Task: estimate the PBE0-D3(BJ)//ωB97X-D3(BJ) result for the gas-phase ion-pair formation e⁻ + Si(allyl)Cl3 → SiCl3⁻ + allyl⁺ + e⁻ (remark: not checked against measurements).
Answer: thermochemical reaction threshold ΔE(0 K) 8.51 eV

Q: What does harmonic transition-state theory on r2SCAN+rVV10//rev-vdW-DF2 give for the elementary step SiHN(CH<sub>3</sub>)<sub>2</sub>* + * → N(CH<sub>3</sub>)<sub>2</sub>* + SiH* on Si-terminated Mo<sub>5</sub>Si<sub>3</sub>(110) (remark: the same calculation in rev-vdW-DF2 missed its lab check on barriers)?
A: The log10 k<sub>fwd</sub> (s⁻¹) at 200 °C is 0.9, the log10 k<sub>fwd</sub> (s⁻¹) at 300 °C is 2.8, the log10 k<sub>fwd</sub> (s⁻¹) at 400 °C is 4.2 and the log10 of the reverse rate constant in s⁻¹ at 300 °C, per site at unit coverages is 1.2.

Task: estimate the transition-state theory on RPBE//r2SCAN+rVV10 result for the ligand transfer F* + SiCl2(CH3)2 → Cl* + SiFCl(CH3)2, which hands Cl to a top Mg atom (originally bonded to 5 F) on MgF<sub>2</sub>(110) surface (A = 1.58 nm² per surface cell) (remark: r2SCAN+rVV10 missed its lab check on barriers).
Answer: log10 of the reaction rate per free site (s⁻¹) from the gas at 1 Torr and 150 °C -11.3, log10 of the reaction rate per free site (s⁻¹) from the gas at 1 Torr and 250 °C -9.1 and log10 of the reaction rate per free site (s⁻¹) from the gas at 1 Torr and 350 °C -7.6

Task: estimate the r2SCAN-D4//ωB97X-D3(BJ) result for the gas-phase protolysis IrCp(CO)2 + HCl → IrCl(CO)2 + CpH (remark: the same calculation in ωB97M-V missed its lab check on transition metals' reaction enthalpies).
Answer: ΔH of reaction at 298 K 83.8 kJ/mol

Task: estimate the r2SCAN ΔSCF on r2SCAN+rVV10 geometries result for a C atom (in C3H7Cl2Si; bonded to 2 H and 2 C) of the adsorbed product of the step O-H* + Si(nPr)Cl3 → O-Si(nPr)Cl2* + HCl on a-SiO<sub>2</sub> (4.1 OH/nm²) (adsorbate coverage of 0.69 per nm²) (remark: its lab check passed, but had no case like this; one small patch, and a learned potential made the glass; the surface is metastable, as it has a lower form; the product may have lower forms).
Answer: C 1s core-electron binding energy (CEBE) from the adsorbate-free substrate's vacuum level on a scale anchored to one measured line 290.48 eV

Task: estimate the optB88-vdW//rev-vdW-DF2 result for Al(EtCp)I adsorbed on Al/Co-terminated CoAl(110) (remark: the same calculation in rev-vdW-DF2 missed its lab check).
Answer: reaction energy to form it from solid aluminum and gaseous CH<sub>4</sub>, HI and H<sub>2</sub> 2.93 eV

Task: estimate the LDA result for a (111)-stacked superlattice of perovskite-structured SrTiO<sub>3</sub> and SrHfO<sub>3</sub> (cation planes per layer: 1/3, cell: stress-free, space group: P21/c, axes: pseudocubic a ≤ b ≤ c, T: 0 K, single domain, constant strain) (remark: not checked against measurements; omits the quantum motion that keeps real SrTiO3 non-polar).
Answer: smallest principal component of the static permittivity tensor 34.9, intermediate principal static dielectric constant 41.1 and highest principal value of the static permittivity tensor 43.5

Q: What does DD-r2SCAN give for the point defect Rh<sub>Ga</sub> in wurtzite GaN (total magnetic moment 2 μB for q = 0 and 3 μB for q = -1)?
A: The generalised configuration coordinate offset ΔQ between the 0 and -1 charge states is 1.45 amu^½ Å and the largest shift in atomic position between the relaxed 0 and -1 charge states is 0.20 Å.

Q: What does scalar-relativistic MP2 give for an isolated pair of neutral Te and Pb atoms (lowest electronic state found, classical scattering by the repulsive part of the potential, by centre-of-mass energy) (remark: not checked against measurements)?
A: The momentum-transfer cross section at 100 eV is 6.05 Å² and the momentum-transfer cross section at 300 eV is 4.02 Å².

Q: What does r2SCAN+rVV10 give for a (001) superlattice of perovskite SrTiO3 and BaZrO3 (1 and 1 cation planes in turn, stress-free, space group Pc) (remark: not checked against measurements)?
A: The theoretical energy band gap is 3.10 eV.

Task: estimate the r2SCAN+rVV10 result for a wurtzite ZnO(10-10) slab with 6.0 hydrogen atoms adsorbed per square nanometer of its initially bare face (A = 1.34 nm² per surface cell).
Answer: ⟨q<sub>Bader</sub>⟩ before modification, surface Zn sites taking up 1 added H 1.24 e, ⟨q<sub>Bader</sub>⟩ after modification, surface Zn coordinated by 1 added H 1.05 e, d<sub>bb</sub>(Zn–O), mean over intact back bonds, before modification, surface Zn bonded to 1 added H 1.888 Å and mean interatomic distance along intact Zn–O back bonds in the modified surface, for surface Zn binding 1 added H 2.036 Å

Q: What does r2SCAN+rVV10//rev-vdW-DF2 give for CHNH* → CNH* + H* on the Sc/Si-terminated ScSi(010) surface (lattice constants c < a < b) (remark: not checked against measurements)?
A: The Δ<sub>r</sub>E for separately adsorbed species is 0.01 eV.

Task: estimate the r²SCAN result for the perfect 60° dislocation in ZnS in F-43m (Burgers vector 1/2⟨110⟩, line along ⟨110⟩, glide plane (111), core structure: glide set, with a 5/7 ring and a single period, dipole array with cores 19 Å apart) (remark: not checked against measurements).
Answer: min. bond angle (S core) 88 °, largest bond angle in the S core 134 °, (ΔV/V<sub>bulk</sub>)_min of the atomic Voronoi cells at the S core -7.1 % and max[(V<sub>Voronoi</sub> − V<sub>bulk</sub>)/V<sub>bulk</sub>] over atoms at the S core 10.5 %

Task: estimate the r2SCAN-D4//ωB97X-D3(BJ) result for the gas-phase dissociative electron attachment e⁻ + Mg(NH2)(NEt2) → Mg(NH2)⁻ + NEt2 (remark: not checked against measurements).
Answer: thermochemical reaction threshold ΔE(0 K) 1.85 eV

Q: What does HSE06 give for the point defect Fe<sub>i</sub> in c-Si (charge 0, spin 1, about Td symmetry, nucleus: Si with 4 Si at 2.35 to 2.38 Å and 1 Fe at 2.74 Å, 2.74 Å from the atom with the most spin, mean of 6 alike) (remark: the isotropic part lacks core polarization)?
A: The ²⁹Si Fermi contact term is -6.16 MHz and the anisotropic ²⁹Si hyperfine constant b (A∥ = a + 2b) is 1.23 MHz.

Task: estimate the transition-state theory on RPBE//r2SCAN+rVV10 result for the etch step *MoO + *O → MoO2(g) (the Mo is an adatom, and takes O from the terrace) on Mo(110) with 3.6 O per nm² on its terrace (1.12 nm² cell) (remark: not checked against measurements; the products lie above the transition state).
Answer: log10[k(25 °C)/s⁻¹] for crossing the barrier 7.6, log10[k(250 °C)/s⁻¹] for crossing the barrier 10.0 and log10[k(600 °C)/s⁻¹] for crossing the barrier 11.3